Calculated properties

Q: What does HSE06 give for YZnInO₄ [R3m]?
A: The volume is 13.6 Å³/atom.

Task: estimate the PBE result for B₂S₂O₉ [C2].
Answer: formation energy -1.59 eV/atom

Q: What does HSE06 give for Rb4ScCr2F12 [I41md]?
A: The net magnetic moment is 0.00 μB/atom.

Task: estimate the r2SCAN+rVV10 result for Cu₂PdCl₄ [P2₁/c].
Answer: density 4.27 g/cm³, energy above competing phases 26 meV/atom and cohesive energy 3.23 eV/atom

Q: What does r²SCAN give for EuCN₂ [Pnma]?
A: The bulk modulus is 57 GPa.

Task: estimate the r2SCAN+U ΔSCF, scaled to measurement result for SrP₂N₄ [Ama2].
Answer: estimated energy of Eu²⁺'s lowest 4f-5d absorption 3.09 eV

Q: What does LAK give for K₂SiP₂ [Ibam]?
A: The calculated least direct gap is 2.24 eV.

Task: estimate the r2SCAN+rVV10 result for Cu₃Te₄Cl₃ [C222₁].
Answer: bulk modulus 13 GPa

Q: What does r2SCAN+U give for FeAlMoO₄ [Imma]?
A: The net magnetic moment is 0.00 μB/atom.

Task: estimate the r²SCAN result for Lu₂MoO₆ [I4̄2m].
Answer: density 7.36 g/cm³, energy above competing phases 65 meV/atom and cohesive energy 6.54 eV/atom

Q: What does r²SCAN give for TaCrGe [P6̄2m]?
A: The bulk modulus is 159 GPa.

Task: estimate the r2SCAN+rVV10 result for Ca2HfO4 [P21/c].
Answer: calculated band gap 4.93 eV

Task: estimate the r2SCAN+rVV10 result for AgSrScTe₃ [Cmcm].
Answer: volume 28.8 Å³/atom

Q: What does r²SCAN give for ThPtAsN [P4/nmm]?
A: The net magnetic moment is 0.00 μB/atom.

Task: estimate the HSE06 result for Cs₂RbHgF₅ [Cmmm].
Answer: calculated least direct gap 3.66 eV

Task: estimate the r²SCAN result for SmFeN₂ [P3₁21].
Answer: volume 13.9 Å³/atom

Task: estimate the r²SCAN result for EuYScZrO6 [P21] (remark: the magnetic order is undecided).
Answer: largest atomic moment 6.64 μB, magnetisation 0.63 T and lead of parallel spins over the best other order 0.0 meV per magnetic atom

Q: What does HSE06 give for IrPSe [Pca2₁]?
A: The calculated band gap is 2.05 eV.

Q: What does r²SCAN give for Ru₄B₅P [P6̄m2]?
A: The density is 8.13 g/cm³, the energy above competing phases is 127 meV/atom, the cohesive energy is 6.23 eV/atom and the states at Fermi level is 0.48 per eV per atom.

Task: estimate the HSE06 result for IrTeI [P3m1].
Answer: calculated least direct gap 1.75 eV

Task: estimate the HSE06 result for trirutile Ta₂VO₆.
Answer: calculated least direct gap 1.63 eV and density 8.11 g/cm³

Task: estimate the HSE06 result for AgGaB₄S₈ [P4̄].
Answer: calculated least direct gap 1.99 eV

Task: estimate the r2SCAN+rVV10 result for Cs4CaCl6 [R-3c].
Answer: net magnetic moment 0.00 μB/atom

Task: estimate the r²SCAN result for Ac₄O₅Te [I4̄m2].
Answer: formation energy -3.39 eV/atom

Q: What does r2SCAN+rVV10 give for Fe(IO3)3 [R-3]?
A: The volume is 13.9 Å³/atom.

Task: estimate the PBE result for Mo₃Co₃As₂P [P6̄2m].
Answer: volume 13.0 Å³/atom

Task: estimate the r²SCAN result for SbBO3 [P213].
Answer: net magnetic moment 0.00 μB/atom

Q: What does r²SCAN give for ordered FeGa₀.₅Al₁.₅ [P4mm]?
A: The bulk modulus is 124 GPa.

Q: What does r2SCAN+rVV10 give for Mn₂O₃ [C2/c]?
A: The calculated least direct gap is 0.84 eV.
In experiments on Mn2O3 (ζ, perovskite, P-1), the band gap is 0.45 eV (direct).

Q: What does r²SCAN give for BaCN₂ [I4/mcm]?
A: The density is 4.51 g/cm³, the energy above competing phases is -444 meV/atom and the cohesive energy is 5.75 eV/atom.
As measured, BaCN2 (orthorhombic, Pn21a or Pnma) has a density of 3.11 g/cm³ (single crystal, X-ray density, X-ray diffraction).

Q: What does PBE give for AgPbF₈ [P2₁/c]?
A: The volume is 18.0 Å³/atom.

Task: estimate the r2SCAN+rVV10 result for KLiNiSe₂ [I4̄m2].
Answer: largest atomic moment 1.30 μB, magnetisation 0.00 T, size of the spin polarisation at Fermi level 0.0 % and lead of parallel spins over the best other order -20 meV per magnetic atom